Calculated properties

| compound | space group | functional | result |
|---|---|---|---|
| Ba₂PdThO₆ | Fm3̄m, #225 | r²SCAN shifted to the HSE06 gap | photon energy hν at the 10 per micron onset of direct absorption 4.15 eV; direct optical absorption coefficient α at λ = 589 nm 0.00 per μm; ideal solar cell efficiency for a 0.5 μm thick absorber with direct absorption only 0.3 % |
| Li₄RhIrO₆ | C2, #5 | r²SCAN | E_form -1.58 eV per atom |
| Y₃Ag₂In₉ | Immm, #71 | r²SCAN | mean atomic volume 24.1 Å^3/atom |
| ScNi₂Al₅ | Immm, #71 | r²SCAN | EFG tensor eigenvalue V_zz for Sc 4.45 ×10²¹ V/m²; EFG asymmetry parameter η at the Sc site 0.21; Sc quadrupolar coupling magnitude 23.7 MHz; max. NQR freq. (Sc) 5.05 MHz; EFG tensor eigenvalue V_zz for Ni 1.03 ×10²¹ V/m²; EFG asymmetry parameter η at the Ni site 0.30 |
| Li₅PuO₆ | C2/m, #12 | r²SCAN | Pu magnetic moment 1.14 Bohr magnetons |
| Y₆OsBr₁₀ | P1̄, #2 | r²SCAN+rVV10 | ⟨q_Bader⟩(Y) 1.78 e; ⟨q_Bader⟩(Os) -3.04 e; ⟨q_Bader⟩(Br) -0.76 e |
| YCu₆Al₆ | Immm, #71 | r²SCAN | ρλ product along the least favorable axis 17.9 ×10⁻¹⁶ Ω m² |
| Tl₃I₂Cl | C2/c, #15 | r²SCAN+rVV10 | hole effective mass along the b axis 0.47 m_e; m_h* (8° from c*) 0.50 m_e; effective mass of holes at 8° to the a-axis 0.65 m_e |
| MgBeSi2As4 | I-4 | r²SCAN | ⟨q_Bader⟩(Mg) 1.59 e; ⟨q_Bader⟩(Be) 1.57 e; ⟨q_Bader⟩(Si) 1.29 e; ⟨q_Bader⟩(As) -1.44 e |
| KAlGe₂O₆ | C2/c, #15 | r²SCAN | valence-band separation E_v1 − E_v2 0.00 eV |
| La₂MnCo₃ | Cmcm, #63 | r²SCAN | calculated energy gap 0.00 eV |
| half-Heusler ScPdBi | F4̄3m, #216 | r²SCAN | B/G 2.34; longitudinal sound velocity v_L 4.14 km/s; transverse acoustic velocity 2.16 km/s; Debye-averaged speed of sound 2.42 km/s; T_Debye 255 K; κ_min 0.59 W m-1 K-1 |
| C₃₀H₂₈B₂N₂O₄ | P1̄, #2 | r²SCAN+rVV10 | C–H nearest-neighbor distance 1.08 angstrom; C–N nearest-neighbor distance 1.29 angstrom; C–O nearest-neighbor distance 1.32 angstrom; minimum C–C interatomic distance 1.38 angstrom; B–O nearest-neighbor distance 1.44 angstrom |
| LiHCl₂ | Cm, #8 | r²SCAN+rVV10 | EFG tensor eigenvalue V_zz for Li 0.077 ×10²¹ V/m²; EFG asymmetry parameter η at the Li site 0.60; Li quadrupolar coupling magnitude 0.074 MHz; max. NQR freq. (Li) 0.039 MHz; EFG tensor eigenvalue V_zz for H 1.90 ×10²¹ V/m²; EFG asymmetry parameter η at the H site 0.01 |
| La₆BiAs₂Se₃ | C2/m, #12 | r²SCAN+rVV10 | plasma energy ħω_p 3.30 eV; rms Fermi velocity ⟨v_F²⟩^(1/2) 5.59 ×10⁵ m/s; figure of merit ρ_0λ 26.6 ×10⁻¹⁶ Ω m²; ω_p,min 2.89 eV; maximum plasma energy ħω_p 3.70 eV; figure of merit ρλ along the optimal transport axis 22.0 ×10⁻¹⁶ Ω m² |
| MgIr₅ | R32, #155 | r²SCAN | per-atom electron population of the occupied Ir(5d) states 8.0; barycentre of the filled part of the Ir 5d band referenced to the Fermi energy -3.74 eV |